DD-r2SCAN predicts that interstitial P in 4H-SiC (P63mc) (in the lowest form on its migration path) (remark: a rival form or path lies close; not checked against measurements) has a charge-state -1 relaxation volume, Fermi level pinned to the valence band edge of 23.1 Å³ and a V_rel (q = -1, EF = CBM) of 22.6 Å³.

LAK + Boltzmann transport with a constant relaxation time predicts that fluorite-type LuH2 (Fm-3m) (r2SCAN structure) (remark: the same calculation in r2SCAN missed its lab check on Hall coefficients for a constant mean free path) has an ordinary low-field Hall coefficient RH at 295 K (negative for electrons) of 0.028 ×10⁻¹⁰ m³/C.

PBEsol ΔSCF on r2SCAN+rVV10 geometries gives a C atom (bonded to 3 H and Si, and to Mo of the surface; one of 2 alike) of intact adsorbed SiMe3(NHSiMe3) on bare Mo(110) (coverage 0.89 per nm²) (remark: its lab check passed, but had no case like this) an EB(C 1s) (EF = 0, calibrated to one experimental line) of 284.07 eV.

r2SCAN+rVV10 gives N substituting for O at the 180° domain wall on (010) in ferroelectric orthorhombic (Pca2_1) HfO2 (tetragonal mode in phase across the wall, in-register polar layers, -1 charge state, defect position (0.25, 0.25, 0.25) in nonpolar parent cell units, O site of coordination number 4, one defect every 53 Å² of wall, non-crossing wall motion (O within its cation tetrahedron)) (remark: not checked against measurements; uncorrected for its images' field, which can attract the wall) an Ea for the wall step through the defect, easier direction of 0.236 eV, a harder-direction activation barrier for a domain-wall step across the defect of 0.446 eV, an Ea for domain-wall motion past the defect (overall, easy direction) of 0.456 eV and an overall activation energy for the domain wall to cross the defect, harder direction of 0.461 eV.

r2SCAN+rVV10 predicts that the reaction O-GaMe2* + O → O-GaMe(CH2)* + OH (hydrogen abstraction by a radical; following O-H* + GaMe3 → O-GaMe2* + CH4; the grafted Ga is bonded to one O and one OH of the surface) on α-cristobalite SiO2(101) with a single-silanol density of 4.9 nm⁻² (1.63 nm² surface cell) has a change in zero-point energy from the adsorbed initial state to the transition state of -0.15 eV, a zero-point correction to ETS − E(separated reactants) of -0.12 eV and a zero-point energy correction to the reaction energy (separated reactants to separated products) of -0.13 eV.

rev-vdW-DF2 predicts that the band of the twist of CH2 bonded to C and N (3 modes per cell) at the reacting site after the step Ge-H* + Hf(NEtMe)4 → Ge-Hf(NEtMe)3* + HNEtMe on Ge(100)-(2×1)-H phase with all dimers doubly occupied as H–Ge–Ge–H (1.3 nm² supercell) (remark: not checked against measurements; the product may have lower forms) has an IR intensity per cell from the dynamic dipole normal to the surface of 1.4 km/mol.

r2SCAN ΔSCF on HSE06 geometries gives an In atom (bonded to 5 O at 2.06 to 2.38 Å; 3.8 Å from the defect's centre; 5.0 Å into the amorphous In3GaZn2O8 from the interface) at an O vacancy with added 2 H (charge +4; 2.0 Å into the amorphous In3GaZn2O8 from the interface) in a stack of amorphous Al2O3/amorphous In3GaZn2O8 heterostructure (remark: atoms' shifts narrowly missed their lab check; one small model of the interface; includes a wider rearrangement of the stack; the passivant doesn't stay bonded at the defect) a ΔBE(In 3d) vs. the interior mean of defect-free amorphous In3GaZn2O8 of 1.22 eV.

ωB97M(2)//PBE0-D3(BJ) predicts that the gas-phase reaction [BBr3]2 → 2 BBr3 (remark: not checked against measurements; the dimer is a loose pair) has an enthalpy change of dissociation at 298 K of 9.4 kJ/mol.

r2SCAN+rVV10 predicts that the polar Pca2₁ phase of HfO2 with 3.12 cat.% Ti (no applied stress, one SQS realization with cell contents Hf31TiO64) (remark: not checked against measurements) has a direction-averaged optical permittivity of 4.80.

PBE0-D3(BJ) gives the gas-phase reaction Ru(CO)4(py) → Ru(CO)3(py) + CO (py: pyridine) a Ru-L bond length in the reactant (L = leaving ligand, bound through C) of 1.939 Å, an overall Wiberg-Mayer bond order between the leaving ligand and the rest of the complex of 0.82, a relaxed force constant of the bond that breaks of 224 N/m, a sum of Bader atomic charges over the leaving ligand in the reactant of -0.24 e and a De to unrelaxed fragments of 184 kJ/mol.

transition-state theory on optB88-vdW//r2SCAN+rVV10 gives the reaction [C2H5O]* + Ru(EtCp)2 → EtCp* + [C2H5O]Ru(EtCp) (Ru(EtCp)2 = bis(ethylcyclopentadienyl)ruthenium) at a full inhibitor layer of ethanol (bound by EtOH + OH* → C2H5O* + H2O; 4.5 per nm²), less one molecule per cell, on hydroxylated monoclinic ZrO2(-111) with 4.5 bridging OH nm⁻² (surface cell area 1.33 nm², p = 10 Pa) (remark: not checked against measurements; a higher saddle may lie on the way; from a constrained structure, not a true saddle; the constraint may raise the top; the separated products may be too high; with estimated vibrations) a base-10 logarithm of the per-site net rate in s⁻¹ at 150 °C, assuming no competing reactions of -34.8, a base-10 logarithm of the per-site net rate in s⁻¹ at 250 °C, assuming no competing reactions of -28.5 and a base-10 logarithm of the per-site net rate in s⁻¹ at 350 °C, assuming no competing reactions of -24.2.

HSE06 on r2SCAN+rVV10 geometries gives anatase TiO2 ((001) film at -1% biaxial strain, space group I41/amd) (remark: not checked against measurements) a calculated band gap Eg of 3.79 eV.

r2SCAN + Boltzmann transport with a constant mean free path gives CuNi2Ti (Pmmn) (r²SCAN geometry, a < c < b setting) (remark: not checked against measurements) a transverse orbital magnetoresistance ratio averaged over three axes for field times mean free path of 100 T nm of 0.67 %, a transverse orbital magnetoresistance ratio averaged over three axes for field times mean free path of 1000 T nm of 26 %, an orbital Δρ∥/ρ0 averaged over three axes at Bℓ = 100 T·nm of 0.29 % and an orbital Δρ∥/ρ0 averaged over three axes at Bℓ = 1000 T·nm of 7.5 %.

LAK on r2SCAN geometries gives an O atom (bonded to 1 In and 3 Zn; 3.31 Å from the defect) at an O vacancy (charge 0; the missing O was bonded to 4 Zn; nearest metals Zn at 1.5 Å, Zn at 1.9 Å, Zn at 2.2 Å, Zn at 2.3 Å and Zn at 3.3 Å) in amorphous oxide of In and Zn in the atomic ratio 1:3 (remark: such values missed their lab check; a learned potential made the glass; includes a lasting rearrangement of the glass) an electric quadrupole coupling constant C_Q of the O-17 nucleus of 2.56 MHz.

rev-vdW-DF2 predicts that HI* on Cu(111) has a shortest I–Cu bond length between adsorbate and surface of 2.79 Å and an I-H bond length of the adsorbed species of 1.65 Å.

optB88-vdW//rev-vdW-DF2 predicts that the reaction cyclo[CH(SiCl)CHCHCHCH]* → (Cp)* + SiCl* on Si-terminated NbSi2(10-12) (remark: the same calculation in rev-vdW-DF2 missed its lab check; the barrier may be too low, as DFT didn't follow the whole path) has a reaction barrier measured from the adsorbed reactant of 0.49 eV.